Calculated properties

bare amorphous HfO2, tetrakis(tert-butoxo)hafnium adsorbed, 1.19 nm² cell by transition-state theory on rev-vdW-DF2//r2SCAN+rVV10 (remark: this method missed its lab check on desorption; crowded by its periodic images; one patch of a glass that a learned potential made) => activation energy of non-dissociative desorption at 250 °C (Arrhenius) 2.86 eV, lg(k_des/s⁻¹), molecular desorption, T = 150 °C -10.3, lg(k_des/s⁻¹), molecular desorption, T = 250 °C -3.7, lg(k_des/s⁻¹), molecular desorption, T = 350 °C 0.7, lg(k_des/s⁻¹), molecular desorption, T = 450 °C 3.9
bare W(110), ZrCl4 adsorbed on a full inhibitor layer of aniline (bound by aniline → C6H6N* + ½ H2; 2.7 per nm²), 1.48 nm² cell by transition-state theory on r2SCAN+rVV10 (remark: not checked against measurements; with estimated vibrations) => activation energy of non-dissociative desorption at 250 °C (Arrhenius) 0.70 eV, log10 of the attempt frequency for molecular desorption in s⁻¹ at 250 °C 17.7, lg(k_des/s⁻¹), molecular desorption, T = 150 °C 9.3, lg(k_des/s⁻¹), molecular desorption, T = 250 °C 11.0, lg(k_des/s⁻¹), molecular desorption, T = 350 °C 12.0
methylated amorphous SiO2 with 2.8 × 10¹⁴ Si-CH3/cm² and 1.4 × 10¹⁴ OH/cm² (SiOCH model), Si(NCO)4 adsorbed on a full inhibitor layer of (dimethylamino)trimethylsilane (bound by SiMe3(NMe2) + H* → SiC3H9* + C2H7N; 0.7 per nm²), 1.45 nm² cell by transition-state theory on optB88-vdW//r2SCAN+rVV10 (remark: not checked against measurements; one patch of a glass that a learned potential made; the slab may have a lower form; with estimated vibrations) => activation energy of non-dissociative desorption at 250 °C (Arrhenius) 0.85 eV, lg(k_des/s⁻¹), molecular desorption, T = 150 °C 7.6, lg(k_des/s⁻¹), molecular desorption, T = 250 °C 9.5, lg(k_des/s⁻¹), molecular desorption, T = 350 °C 10.9
clean (100) surface of TiN, tricarbonyl(cycloheptatriene)molybdenum adsorbed on a full inhibitor layer of acetylacetone (enol) (bound by Hacac → C5H7O2* + ½ H2; 3.4 per nm²), 1.78 nm² cell by transition-state theory on optB88-vdW//r2SCAN+rVV10 (remark: not checked against measurements; its electronic state is in doubt; with estimated vibrations) => activation energy of non-dissociative desorption at 250 °C (Arrhenius) 0.64 eV, lg(k_des/s⁻¹), molecular desorption, T = 150 °C 10.3, lg(k_des/s⁻¹), molecular desorption, T = 250 °C 11.8, lg(k_des/s⁻¹), molecular desorption, T = 350 °C 12.8
clean Cu(111) surface, HfCl4 adsorbed on a full inhibitor layer of butylsilane (bound by SiH3(nBu) → SiC4H11* + ½ H2; 6.1 per nm²), less one molecule per cell,, 1.48 nm² cell by transition-state theory on optB88-vdW//r2SCAN+rVV10 (remark: not checked against measurements; with estimated vibrations) => activation energy of non-dissociative desorption at 250 °C (Arrhenius) 0.54 eV, lg(k_des/s⁻¹), molecular desorption, T = 150 °C 10.1, lg(k_des/s⁻¹), molecular desorption, T = 250 °C 11.3, lg(k_des/s⁻¹), molecular desorption, T = 350 °C 12.1
amorphous TiO2 surface with 4.1 OH groups per nm² after chemisorption of Mo(C6H6)2 as Mo(C6H6)* with elimination of C6H6, H2 adsorbed, 1.46 nm² cell by transition-state theory on rev-vdW-DF2//r2SCAN+rVV10 (remark: not checked against measurements; one patch of a glass that a learned potential made; the precursor's own reaction is doubtful) => activation energy of non-dissociative desorption at 250 °C (Arrhenius) 0.51 eV, lg(k_des/s⁻¹), molecular desorption, T = 150 °C 9.4, lg(k_des/s⁻¹), molecular desorption, T = 250 °C 10.6, lg(k_des/s⁻¹), molecular desorption, T = 350 °C 11.4, lg(k_des/s⁻¹), molecular desorption, T = 450 °C 11.9
Ru(0001), with a full layer of H in fcc hollows, bis(cyclopentadienyl)ruthenium adsorbed, 1.01 nm² cell by transition-state theory on r2SCAN+rVV10 (remark: not checked against measurements; another reaction may be faster) => activation energy of non-dissociative desorption at 250 °C (Arrhenius) 0.52 eV, log10 of the attempt frequency for molecular desorption in s⁻¹ at 250 °C 15.9, lg(k_des/s⁻¹), molecular desorption, T = 150 °C 9.7, lg(k_des/s⁻¹), molecular desorption, T = 250 °C 10.9, lg(k_des/s⁻¹), molecular desorption, T = 350 °C 11.7, lg(k_des/s⁻¹), molecular desorption, T = 450 °C 12.3
hydrogen-passivated Si0.5Ge0.5(100)-(2×1) surface with a single H on every dimer atom, RuO4 adsorbed, 1.22 nm² cell by transition-state theory on optB88-vdW//r2SCAN+rVV10 (remark: not checked against measurements; a lower, reacted state exists; one random arrangement of the alloy) => activation energy of non-dissociative desorption at 250 °C (Arrhenius) 0.40 eV, lg(k_des/s⁻¹), molecular desorption, T = 150 °C 10.3, lg(k_des/s⁻¹), molecular desorption, T = 250 °C 11.2, lg(k_des/s⁻¹), molecular desorption, T = 350 °C 11.8, lg(k_des/s⁻¹), molecular desorption, T = 450 °C 12.2
amorphous Si3N4 with surface densities of 4.3 NH2 and 4.3 NH per nm², bis(ethylcyclopentadienyl)ruthenium adsorbed on a full inhibitor layer of phenol (bound by phenol → C6H5O* + H*; 1.7 per nm²), 1.16 nm² cell by transition-state theory on optB88-vdW//r2SCAN+rVV10 (remark: not checked against measurements; one patch of a glass that a learned potential made; the slab has a lower form; with estimated vibrations) => activation energy of non-dissociative desorption at 250 °C (Arrhenius) 1.21 eV, lg(k_des/s⁻¹), molecular desorption, T = 150 °C 3.8, lg(k_des/s⁻¹), molecular desorption, T = 250 °C 6.6, lg(k_des/s⁻¹), molecular desorption, T = 350 °C 8.5
clean Mo(110) surface, Mo(CO)6 adsorbed on a full inhibitor layer of acetic acid (bound by AcOH → C2H3O* + O* + ½ H2; 3.9 per nm²), 1.54 nm² cell by transition-state theory on r2SCAN+rVV10 (remark: not checked against measurements; with estimated vibrations) => activation energy of non-dissociative desorption at 250 °C (Arrhenius) 0.46 eV, log10 of the attempt frequency for molecular desorption in s⁻¹ at 250 °C 16.4, lg(k_des/s⁻¹), molecular desorption, T = 150 °C 10.9, lg(k_des/s⁻¹), molecular desorption, T = 250 °C 12.0, lg(k_des/s⁻¹), molecular desorption, T = 350 °C 12.7
hydroxylated monoclinic ZrO2(-111), with 4.5 bridging OH per nm², carrying the product of O-H* + Ru(PhEt)(Et-chd) → O-Ru(PhEt)(Et-chd·H)*, H2 adsorbed, 1.33 nm² cell by transition-state theory on HSE06-D3(BJ)//r2SCAN+rVV10 (remark: not checked against measurements) => activation energy of non-dissociative desorption at 250 °C (Arrhenius) 0.14 eV, lg(k_des/s⁻¹), molecular desorption, T = 150 °C 12.2, lg(k_des/s⁻¹), molecular desorption, T = 250 °C 12.6, lg(k_des/s⁻¹), molecular desorption, T = 350 °C 12.8, lg(k_des/s⁻¹), molecular desorption, T = 450 °C 12.9
bare Rh(111), bis(ethylcyclopentadienyl)ruthenium adsorbed on a full inhibitor layer of (dimethylamino)trimethylsilane (bound by SiMe3(NMe2) → SiC5H14N* + ½ H2; 2.0 per nm²), less one molecule per cell,, 0.99 nm² cell by transition-state theory on optB88-vdW//r2SCAN+rVV10 (remark: not checked against measurements; crowded by its periodic images; its electronic state is in doubt; r2SCAN+rVV10's magnetism here may be an artefact; with estimated vibrations) => activation energy of non-dissociative desorption at 250 °C (Arrhenius) 1.11 eV, lg(k_des/s⁻¹), molecular desorption, T = 150 °C 5.0, lg(k_des/s⁻¹), molecular desorption, T = 250 °C 7.5, lg(k_des/s⁻¹), molecular desorption, T = 350 °C 9.2
clean Co(0001) surface, dimethylbis(methylcyclopentadienyl)hafnium adsorbed, 1.47 nm² cell by transition-state theory on rev-vdW-DF2//r2SCAN+rVV10 (remark: this method missed its lab check on desorption) => activation energy of non-dissociative desorption at 250 °C (Arrhenius) 1.21 eV, lg(k_des/s⁻¹), molecular desorption, T = 150 °C 5.4, lg(k_des/s⁻¹), molecular desorption, T = 250 °C 8.2, lg(k_des/s⁻¹), molecular desorption, T = 350 °C 10.0, lg(k_des/s⁻¹), molecular desorption, T = 450 °C 11.4
rutile SnO2(110) with 4.7 nm⁻² terminal OH and 4.7 nm⁻² bridging OH, HfCl4 adsorbed on a full inhibitor layer of (dimethylamino)trimethylsilane (bound by SiMe3(NMe2) + H* → SiC3H9* + C2H7N; 2.3 per nm²), less one molecule per cell,, 1.29 nm² cell by transition-state theory on r2SCAN+rVV10 (remark: not checked against measurements; sensitive to the slab's thickness; with estimated vibrations) => activation energy of non-dissociative desorption at 250 °C (Arrhenius) 1.89 eV, log10 of the attempt frequency for molecular desorption in s⁻¹ at 250 °C 18.0, lg(k_des/s⁻¹), molecular desorption, T = 150 °C -4.6, lg(k_des/s⁻¹), molecular desorption, T = 250 °C -0.3, lg(k_des/s⁻¹), molecular desorption, T = 350 °C 2.7
amorphous InGaZnO4 with 6.9×10¹⁴ OH/cm², bis(ethylcyclopentadienyl)ruthenium adsorbed on a full inhibitor layer of aniline (bound by aniline + OH* → C6H6N* + H2O; 4.3 per nm²), 1.16 nm² cell by transition-state theory on optB88-vdW//r2SCAN+rVV10 (remark: not checked against measurements; one patch of a glass that a learned potential made; the slab has a lower form; with estimated vibrations) => activation energy of non-dissociative desorption at 250 °C (Arrhenius) 0.90 eV, lg(k_des/s⁻¹), molecular desorption, T = 150 °C 7.4, lg(k_des/s⁻¹), molecular desorption, T = 250 °C 9.5, lg(k_des/s⁻¹), molecular desorption, T = 350 °C 10.9
wurtzite CoO(0001) with 5.7 bridging OH per nm² (a model of native cobalt oxide), MoO2Cl2 adsorbed on a full inhibitor layer of butylphosphonic acid (bound by BuPO3H2 → PC4H10O3* + H*; 2.8 per nm²), less one molecule per cell,, 1.40 nm² cell by transition-state theory on HSE06-D3(BJ)//r2SCAN+rVV10 (remark: not checked against measurements; with estimated vibrations) => activation energy of non-dissociative desorption at 400 °C (Arrhenius) 2.06 eV, lg(k_des/s⁻¹), molecular desorption, T = 250 °C -2.1, lg(k_des/s⁻¹), molecular desorption, T = 400 °C 2.3, lg(k_des/s⁻¹), molecular desorption, T = 550 °C 5.1